{"compound": "Cu₂O(100) slab with 5.6 bridge-bonded OH per nm² (native Cu oxide model)", "system": "reaction OH* + H2 → H* + H2O, lateral cell area: 1.43 nm²", "method": "r2SCAN+rVV10", "transition-state Bader charge of the reacting O atom [e]": -1.18}
{"compound": "CHCO(ads) → CCO(ads) + H(ads) on the Cu(111) surface", "method": "optB88-vdW//rev-vdW-DF2", "remark": "not checked against measurements", "reaction energy for separately adsorbed reactants and products [eV]": 0.03}
{"compound": "Ti(CH3)2Cp2 adsorbed on Si-terminated C54-TiSi2(111) precovered with 8.8 Si per nm²", "system": "simulation cell of 1.82 nm² in the surface plane", "method": "rev-vdW-DF2", "remark": "a pose with a barely broken bond is lower; an adsorbed state may be short-lived; the search may have missed a lower arrangement of the layer", "adsorbate net charge from Bader charge analysis [e]": -0.04, "work function change upon adsorption, ΔΦ [eV]": 0.05, "largest harmonic frequency of the adsorbed species [cm^-1]": 3162}
{"compound": "a-Si₃N₄ with 4.3 NH₂/nm² and 4.3 NH/nm²", "system": "reaction [CH3O3S]* + Mo(CO)6 → [CH3O3S]Mo(CO)5* + CO at a full inhibitor layer of methanesulfonic acid (bound by MeSO3H + NH2* → CH3SO3* + NH3; 3.4 per nm²), 1.16 nm² slab cell, gas phase at 10 Pa", "method": "transition-state theory on optB88-vdW//r2SCAN+rVV10", "remark": "not checked against measurements; its edge-sharing tetrahedra may be unusually reactive; one patch of a glass that a learned potential made; the slab has a lower form; with estimated vibrations", "lg(r_net / s⁻¹) per site, competing pathways excluded, T = 150 °C": -6.3, "lg(r_net / s⁻¹) per site, competing pathways excluded, T = 250 °C": -5.0, "lg(r_net / s⁻¹) per site, competing pathways excluded, T = 350 °C": -4.1}
{"compound": "gas-phase reaction GeH3(iPr) → GeH4 + propene", "method": "r2SCAN-D4//ωB97M-V", "remark": "not checked against measurements", "single-step enthalpy barrier at 298 K [kJ mol⁻¹]": 378.8}
{"compound": "ligand-exchange equilibrium [Ru(H₂O)₆]²⁺ + C₂H₈N₂ ⇌ [Ru(C₂H₈N₂)(H₂O)₄]²⁺ + 2 H₂O in water", "system": "ligand, in any protonation state: ethylenediamine", "method": "LC-ωPBE-D3(BJ)/SMD//B3LYP-D4 with no outer waters", "remark": "the same calculation in ωB97M-V/SMD missed its lab check; the method's mean absolute error on like measurements is 8.8 log units", "log K for binding at 25 °C": 25.0}
{"compound": "isolated Cr⁰–Se⁰ atom pair", "system": "zero of energy at infinitely separated atoms, lowest electronic state obtained", "method": "scalar-relativistic Hartree-Fock", "remark": "not checked against measurements", "energy relative to the separated atoms at R = 0.6 Å [eV]": 750.7, "energy relative to the separated atoms at R = 0.7 Å [eV]": 459.5, "energy relative to the separated atoms at R = 0.8 Å [eV]": 289.1, "energy relative to the separated atoms at R = 0.9 Å [eV]": 182.7, "energy relative to the separated atoms at R = 1 Å [eV]": 115.8, "energy relative to the separated atoms at R = 1.1 Å [eV]": 73.17}
{"compound": "hcp Ru(10-10) roughened by a compact island of about half a monolayer of its own atoms", "system": "cleaved so that the top layer lies 0.78 Å above the next layer, surface cell of 92 Å²", "method": "LAK + Boltzmann transport", "remark": "the same calculation in r2SCAN missed its lab check", "complement of the specularity parameter, 1 - p (0 for specular scattering)": 0.848, "resistivity increase due to surface scattering times film thickness, per surface, for thick films, averaged over the direction of current flow [μΩ cm nm]": 5.74, "(ρ − ρ_bulk)·d per surface of a thick film, current parallel to [12̄10] [μΩ cm nm]": 7.80, "(ρ − ρ_bulk)·d per surface of a thick film, current parallel to [0001] [μΩ cm nm]": 3.67}